A neutral Sn-site vacancy (VSn) (next to 5 Se and 1 Te) in Sn2Ge3Se4Te [Cm, No. 8] (30-atom supercell, elemental reference states) was studied in r²SCAN (remark: doubtful: it includes the strain energy of another functional's geometry), where its formation energy E_f equals 0.31 eV.
A neutral W-on-Ta antisite (6-fold site) in TaWS3Te [P1] (24-atom cell, from the pure elements) was studied in PET-OMAD-S (machine-learned potential) (remark: doubtful: it includes the strain energy of another functional's geometry), where its formation energy E_f equals 0.96 eV.
A neutral Si-site vacancy (VSi) (site 7 of 11) in Sn2GeSi11 [Cm, No. 8] (42-atom supercell, elemental reference states) was studied in PBEsol, where its formation energy E_f equals 2.92 eV.
Within PBEsol, a neutral La-site vacancy (VLa) in La2Cu2GeSn [P-6m2, No. 187] (24-atom supercell, elemental reference states) is found to have a formation energy E_f of 3.94 eV.
A neutral Ge-on-Rh antisite in CaRhGe2 [C2/m] (32-atom cell, from the pure elements) was studied in PET-OMAD-S (machine-learned potential), where its formation energy E_f equals 1.16 eV.
Within r²SCAN, a neutral Ti-site vacancy (VTi) (site 2 of 2) in tantalum titanium carbide (Ta2Ti3C5) [R-3m, No. 166] (40-atom supercell, elemental reference states) is found to have a formation energy E_f of 7.70 eV.
Within r²SCAN, a neutral Ge-site vacancy (VGe) (site 3 of 6) in Ge6STe5 [Pm, No. 6] (24-atom supercell, elemental reference states) (remark: doubtful) is found to have a formation energy E_f of 0.66 eV.
A neutral Mg-site vacancy (VMg) in magnesium scandium germanide (MgSc2Ge2) [P4/mbm, No. 127] (30-atom supercell, elemental reference states) was studied in r²SCAN, where its formation energy E_f equals 1.90 eV.